Q: What does HSE give for neutral lithium on the titanium site (LiTi) in LiTiNO (Pmmn, orthorhombic) (32-atom cell)?
A: The theoretical gap between filled and empty levels is 0.000 eV.

Task: estimate the r²SCAN+D3(BJ) result for a neutral selenium vacancy defect (VSe) (next to 1 Sn and 2 Ta) in TaSn₂S₄Se₂ (P1, triclinic) (36-atom cell).
Answer: mean outward shift of the defect site's first shell of neighbours 0.405 Å and largest shift of a host atom 0.540 Å

Task: estimate the GGA-PBEsol result for Ba₄SbTe₂Cl (I4/mmm, tetragonal).
Answer: theoretical widest gap near the Fermi level 0.449 eV and theoretical gap between filled and empty levels 0.449 eV

Task: estimate the r²SCAN result for a (0 0 1) slab of TaPt (Cmcm, orthorhombic) (13.4 Å film).
Answer: density of states within about 0.2 eV of the Fermi level 0.707 states/eV per atom

Q: What does SG4 give for the (11-20) surface of CsScGeBr6 (P312) (14.0 Å film)?
A: The electron affinity is 3.5 eV.

Task: estimate the r²SCAN result for tantalum replacing niobium (TaNb) (site 3 of 3) in a sheet of Nb₃ReSe₈ (1 in 9) (remark: doubtful: the cell isn't fully relaxed).
Answer: density of states within about 0.4 eV of the Fermi level 0.225 states/eV per atom, spin polarisation near the Fermi level -19.28 %, net spin moment of the cell 5.913 μB and largest spin moment on one atom 0.671 μB

Task: estimate the HISS result for a two-dimensional (2D) nanosheet of Sn₃Ge₂S₅Se₅ (Cm, monoclinic) (1 layer) (remark: doubtful).
Answer: ionization energy 6.7 eV

Task: estimate the optPBE-vdW result for a (101̄0) slab of MnCu₄In (P6₃mc, hexagonal) (12.7 Å film).
Answer: work function 4.6 eV

Task: estimate the HSEsol result for HfNi2B2 (I4/mmm).
Answer: theoretical band gap 0.0 eV

In experiments on HfO2 (monoclinic, P21/c), the band gap is 5.8 eV.
Q: What does DD-r²SCANH give for HfO₂ (Pbcn, orthorhombic)?
A: The theoretical band gap is 7.2 eV.

Q: What does PBEsol+DMFT give for Al₄Co (C2/m, monoclinic)?
A: The theoretical band gap is 0.0 eV.

Q: What does r²SCAN give for TiHf5Zr3 (P-62m)?
A: The density of states within about 0.4 eV of the Fermi level is 0.902 states/eV per atom and the energy of mixing from TiZr8 and TiHf8 in the P6/mmm structure is -13.68 meV/atom.

Q: What does GGA-PBEsol give for a (1 0 0) slab of CoAg₃Cu₂ (C2/m, monoclinic) (12.3 Å film)?
A: The density of states within about 0.2 eV of the Fermi level is 0.817 states/eV per atom, the spin polarisation near the Fermi level is -63.69 % and the largest spin moment on one atom is 1.579 μB.

Task: estimate the GGA-PBEsol result for Ir₃Co₄ (I4/mmm, tetragonal).
Answer: lowest optical phonon at the zone centre (negative if imaginary) 73.51 cm⁻¹

Task: estimate the r²SCAN result for hafnium replacing zirconium (HfZr) in Zr₂MoFe₃ (R3̄m, rhombohedral) (1 in 12).
Answer: density of states within about 0.4 eV of the Fermi level 0.707 states/eV per atom, net spin moment of the cell 0.032 μB and largest spin moment on one atom 2.517 μB

Task: estimate the GGA-PBEsol result for Mg₂CdHgSe₄ (Cm, monoclinic).
Answer: transverse speed of sound in a polycrystal 1.689 km/s, elastic Debye temperature 188.2 K and hole mass (harmonic mean over directions) 0.288 m_e